{"formula": "PaAg2K2Se4", "sg": "C2/m", "xc": "r2SCAN+rVV10 shifted to the HSE06 gap", "calculated onset above band gap [eV]": 0.26, "onset of direct absorption at 10 per μm [eV]": 3.74, "direct absorption at 589 nm [per μm]": 0.43, "efficiency of an ideal solar cell 0.5 μm thick by direct absorption [%]": 11.2}
{"formula": "AgTa4Se6S2", "sg": "C2/m", "xc": "r2SCAN+rVV10", "electrons per atom (filled shells, Ag 4d)": 9.8, "band centre from the Fermi level (filled shells, Ag 4d) [eV]": -4.15, "electrons per atom (filled shells, Ta 5d)": 3.9, "electrons per atom (filled shells, Se 4p)": 4.4, "band centre from the Fermi level (filled shells, Se 4p) [eV]": -3.46, "electrons per atom (filled shells, S 3p)": 4.4}
{"formula": "Y6Bi2SbSe3", "sg": "C2/m", "xc": "r2SCAN+rVV10", "volume [Å³/atom]": 27}
{"formula": "GaPtMg2Sr", "sg": "I4mm", "xc": "r²SCAN", "states at the Fermi level [per eV per atom]": 0.50}
{"formula": "LaRhPdGa2", "sg": "P4/nmm", "xc": "r²SCAN", "interband ε2 (0.5 eV)": 71, "interband ε2 (0.75 eV)": 57, "interband ε2 (1 eV)": 43, "interband ε2 (1.25 eV)": 32, "interband ε2 (1.5 eV)": 22, "interband ε2 (2 eV)": 18}
{"formula": "SnAgPt6", "sg": "P4/mmm", "xc": "r²SCAN", "shear modulus [GPa]": 48.3, "Young's modulus [GPa]": 135, "Poisson ratio": 0.40, "density [g/cm³]": 18.2, "hydrostatic bulk modulus [GPa]": 220, "universal anisotropy index": 0.72}
{"formula": "Ti3As", "sg": "P42/n", "xc": "r²SCAN", "mean Bader charge (Ti) [e]": 0.69, "mean Bader charge (As) [e]": -2.08}
{"formula": "Fr3Br2Cl", "sg": "P-3m1", "xc": "r2SCAN+rVV10", "energy above hull [meV/atom]": 54, "density [g/cm³]": 4.99, "formation energy with spin-orbit coupling [eV/atom]": -2.031}
{"formula": "AuAg2Sc", "sg": "I-4m2", "xc": "r²SCAN", "absorption of a small sphere in water (400 to 700 nm) [μm²/μm³]": 22, "absorption of a small sphere in water (700 to 1350 nm) [μm²/μm³]": 6.4}
{"formula": "RbLiLu2O4", "sg": "Cmcm", "xc": "r²SCAN", "distance to the next valence band [eV]": 0.02}
{"formula": "WNbCa2O6", "sg": "P21/c", "xc": "r2SCAN+U", "formation energy [eV/atom]": -2.9}
{"formula": "Ga5Mg4Sc", "sg": "P4/mmm", "xc": "r²SCAN", "formation energy [eV/atom]": -0.2}
{"formula": "PuCl5F", "sg": "Imm2", "xc": "r2SCAN+rVV10", "volume [Å³/atom]": 29}
{"formula": "Co11Ni4", "sg": "P42/mnm", "xc": "r²SCAN", "formation energy [eV/atom]": 0.1}
{"formula": "pentasodium aluminate", "sg": "Pmmn", "xc": "r²SCAN", "mean electron effective mass [m_e]": 0.43}
{"formula": "MnTl2RbCl5", "sg": "I4/mcm", "xc": "HSE06", "calculated least direct gap [eV]": 4.02, "calculated band gap with spin-orbit coupling [eV]": 3.78}